Relaxed structures from a DFT study of SiMe2(NMe2)2 adsorbed on a free monolayer of WS2

They can include metastable forms and reference structures, such as a clean host or a free molecule. Learned potentials proposed many of the starting structures, and made any amorphous part.

A slab (C6H18N2S32SiW16), relaxed in r2SCAN+rVV10 with the first atom held:
75
Lattice="12.6823 0 0 -6.3411 10.9832 0 0 0 24" pbc="T T F"
S 1.585 0.915 5
S 4.756 0.916 4.997
S 7.929 0.917 4.998
S 11.098 0.917 5.002
S 0.001 3.661 5
S 3.169 3.661 4.994
S 6.343 3.662 4.993
S 9.515 3.661 4.999
S -1.585 6.407 4.998
S 1.587 6.407 4.999
S 4.757 6.41 4.995
S 7.927 6.41 4.997
S -3.171 9.154 4.999
S 0.001 9.155 4.997
S 3.172 9.154 5
S 6.342 9.155 5.001
W 0.001 1.832 6.564
W 3.171 1.833 6.559
W 6.342 1.832 6.557
W 9.512 1.832 6.563
W -1.584 4.577 6.562
W 1.588 4.575 6.561
W 4.755 4.578 6.554
W 7.928 4.578 6.557
W -3.17 7.323 6.561
W -0.001 7.324 6.558
W 3.174 7.323 6.561
W 6.341 7.322 6.56
W -4.755 10.069 6.563
W -1.585 10.069 6.56
W 1.586 10.069 6.56
W 4.757 10.069 6.563
S 1.588 0.918 8.125
S 4.756 0.917 8.121
S 7.925 0.918 8.124
S 11.097 0.917 8.126
S 0.002 3.663 8.126
S 3.177 3.663 8.123
S 6.339 3.666 8.112
S 9.51 3.664 8.124
S -1.584 6.409 8.123
S 1.584 6.41 8.116
S 4.759 6.4 8.122
S 7.926 6.407 8.123
S -3.169 9.153 8.124
S 0.001 9.154 8.123
S 3.17 9.155 8.124
S 6.341 9.151 8.126
H 2.974 7.095 10.523
H 5.681 2.614 10.61
H 1.868 5.068 10.583
H 6.897 4.671 10.79
H 4.481 7.967 10.838
H 4.036 2.494 11.232
C 3.534 7.629 11.292
C 5.014 2.944 11.414
H 1.93 3.514 11.402
N 4.917 4.395 11.433
H 6.141 6.097 11.512
C 1.996 4.594 11.558
C 6.225 5.011 11.586
H 2.964 8.528 11.559
H 1.153 4.889 12.188
H 5.411 2.529 12.356
Si 3.604 5.076 12.369
N 3.749 6.789 12.449
H 6.711 4.767 12.546
H 5.457 7.818 13.178
C 4.459 7.483 13.502
H 3.904 8.376 13.816
H 3.388 3.335 14.098
C 3.643 4.398 14.114
H 4.586 6.844 14.374
H 4.628 4.483 14.578
H 2.92 4.898 14.762

A slab (C6H18N2S32SiW16), relaxed in r2SCAN+rVV10 with the first atom held:
75
Lattice="12.6823 0 0 -6.3411 10.9832 0 0 0 24" pbc="T T F"
S 1.585 0.915 5
S 4.755 0.915 4.998
S 7.926 0.917 4.996
S 11.097 0.916 4.998
S 0 3.66 5
S 3.17 3.661 5
S 6.341 3.66 5
S 9.511 3.66 5
S -1.587 6.405 4.998
S 1.586 6.405 4.998
S 4.757 6.406 4.999
S 7.926 6.406 5
S -3.172 9.152 5
S -0.001 9.151 4.994
S 3.172 9.151 4.993
S 6.343 9.152 4.999
W 0 1.83 6.562
W 3.17 1.831 6.561
W 6.341 1.829 6.561
W 9.511 1.83 6.561
W -1.586 4.575 6.561
W 1.585 4.577 6.562
W 4.756 4.575 6.562
W 7.926 4.575 6.563
W -3.171 7.322 6.561
W 0 7.321 6.559
W 3.17 7.322 6.56
W 6.341 7.322 6.562
W -4.756 10.068 6.563
W -1.585 10.067 6.559
W 1.586 10.068 6.554
W 4.755 10.067 6.558
S 1.585 0.915 8.125
S 4.754 0.915 8.121
S 7.926 0.911 8.124
S 11.096 0.913 8.123
S 0 3.661 8.125
S 3.17 3.661 8.125
S 6.341 3.659 8.125
S 9.512 3.659 8.125
S -1.586 6.405 8.121
S 1.585 6.409 8.126
S 4.755 6.405 8.123
S 7.926 6.407 8.125
S -3.168 9.152 8.125
S 0.006 9.152 8.114
S 3.166 9.155 8.116
S 6.338 9.153 8.125
H -0.56 7.723 10.582
H 3.91 7.975 10.554
H -0.965 9.988 10.617
H 3.662 10.359 10.733
H 6.217 0.544 10.852
H 2.697 6.899 11.25
H 0.381 6.486 11.397
C 3.22 7.847 11.396
C -0.734 10.757 11.355
N 2.279 8.952 11.453
H 8.596 0.065 11.554
H 4.663 0.249 11.649
C -0.197 7.399 11.559
C 2.969 10.224 11.574
H -1.062 7.139 12.172
H 3.834 7.763 12.308
Si 0.824 8.717 12.394
N -0.067 10.185 12.504
H 3.567 10.305 12.499
H 7.099 1.026 13.219
C 6.48 0.178 13.553
H 5.52 0.59 13.888
H 1.681 7.147 14.086
C 1.262 8.155 14.126
H 0.628 10.709 14.415
H 2.011 8.794 14.598
H 0.386 8.121 14.778

A slab (C6H18N2S32SiW16), relaxed in r2SCAN+rVV10 with the first atom held:
75
Lattice="12.6823 0 0 -6.3411 10.9832 0 0 0 24" pbc="T T F"
S 1.585 0.915 5
S 4.759 0.914 5.002
S 7.928 0.915 5.006
S 11.097 0.915 5.005
S 0.001 3.66 5.001
S 3.172 3.66 5
S 6.342 3.66 5.005
S 9.512 3.659 5.005
S -1.586 6.405 4.999
S 1.586 6.407 5
S 4.756 6.405 5.002
S 7.926 6.404 5.002
S -3.169 9.152 5
S 0.002 9.154 5.002
S 3.171 9.153 5.004
S 6.34 9.152 5.002
W 0.001 1.831 6.565
W 3.172 1.829 6.561
W 6.342 1.83 6.568
W 9.513 1.83 6.569
W -1.584 4.576 6.564
W 1.586 4.575 6.562
W 4.756 4.575 6.565
W 7.927 4.575 6.567
W -3.171 7.321 6.561
W -0.001 7.322 6.561
W 3.172 7.322 6.563
W 6.342 7.321 6.564
W -4.755 10.066 6.561
W -1.585 10.067 6.564
W 1.586 10.067 6.567
W 4.757 10.067 6.566
S 1.589 0.912 8.121
S 4.755 0.914 8.128
S 7.927 0.914 8.13
S 11.1 0.915 8.13
S 0.003 3.664 8.128
S 3.169 3.656 8.125
S 6.34 3.661 8.13
S 9.515 3.662 8.13
S -1.587 6.408 8.124
S 1.584 6.408 8.121
S 4.757 6.407 8.126
S 7.927 6.408 8.127
S -0.001 9.15 8.127
S -3.171 9.151 8.125
S 3.172 9.15 8.129
S 6.343 9.152 8.127
H 0.354 1.736 10.501
H 2.934 5.161 10.488
H 0.093 5.873 10.606
H 2.766 1.845 10.879
H 3.177 6.849 10.976
H -0.697 2.964 11.207
C 3.314 5.8 11.286
C 0.197 2.364 11.386
H 4.396 5.623 11.368
N 1.353 3.21 11.622
H -1.179 5.162 11.6
C -0.208 5.662 11.635
C 2.56 2.423 11.79
H 3.413 3.074 11.982
H -0.356 6.622 12.139
H -0.007 1.685 12.229
Si 1.123 4.683 12.513
N 2.641 5.495 12.529
H 2.483 1.703 12.621
H 2.98 7.365 13.476
C 3.132 6.286 13.636
H 4.209 6.128 13.775
H -0.299 3.745 14.28
C 0.591 4.38 14.281
H 2.633 6.009 14.563
H 0.329 5.298 14.811
H 1.362 3.862 14.857

A slab (C6H18N2S32SiW16), relaxed in r2SCAN+rVV10 with the first atom held:
75
Lattice="12.6823 0 0 -6.3411 10.9832 0 0 0 24" pbc="T T F"
S 1.585 0.915 5
S 4.756 0.918 5.001
S 7.927 0.916 5.003
S 11.096 0.917 5.003
S 0 3.661 5.005
S 3.17 3.661 5.002
S 6.343 3.662 5.002
S 9.513 3.662 5.005
S -1.584 6.405 5.004
S 1.585 6.407 5.003
S 4.755 6.408 5.001
S 7.927 6.407 5.001
S -3.168 9.152 4.998
S 0.002 9.152 5.001
S 3.17 9.153 5.002
S 6.34 9.152 4.999
W 0.001 1.829 6.565
W 3.169 1.83 6.565
W 6.341 1.831 6.564
W 9.512 1.831 6.567
W -1.585 4.576 6.568
W 1.586 4.577 6.566
W 4.757 4.577 6.562
W 7.927 4.577 6.565
W -3.17 7.322 6.563
W 0 7.323 6.565
W 3.171 7.323 6.565
W 6.341 7.323 6.563
W -4.755 10.067 6.56
W -1.583 10.069 6.561
W 1.586 10.069 6.565
W 4.755 10.069 6.563
S 1.584 0.908 8.126
S 4.755 0.917 8.126
S 7.925 0.915 8.128
S 11.098 0.914 8.128
S 0.002 3.659 8.13
S 3.173 3.663 8.125
S 6.341 3.662 8.127
S 9.511 3.662 8.13
S -1.586 6.409 8.13
S 1.585 6.408 8.128
S 4.757 6.407 8.126
S 7.926 6.408 8.126
S -3.167 9.155 8.119
S 0 9.154 8.127
S 3.171 9.153 8.127
S 6.34 9.154 8.123
H 2.106 2.298 10.519
H -4.7 9.131 10.576
H -1.734 10.039 10.56
H -3.819 7.62 10.878
H 3.716 1.786 11.026
H 0.18 0.965 11.058
C 2.675 1.859 11.347
C -4.531 8.342 11.31
H 7.201 7.812 11.461
H 5.36 0.235 11.636
C -1.567 10.297 11.608
N 2.141 0.554 11.683
C 0.716 0.62 11.953
H -0.95 9.507 12.047
H 2.621 2.572 12.186
H -6.005 10.619 12.224
Si -3.193 10.407 12.529
N -4.059 8.915 12.552
H 0.473 1.32 12.768
H -3.136 7.155 13.312
C -3.881 7.918 13.587
H 7.856 7.394 13.777
H 3.881 0.955 14.303
C -2.852 10.917 14.296
H -3.564 8.38 14.521
H -2.108 10.286 14.787
H -3.759 10.909 14.905
